Simulation summary

When tetragonal In5NP4 (space group I-4) is calculated with DFT (PBEsol), the computed band gap is 0.2 eV.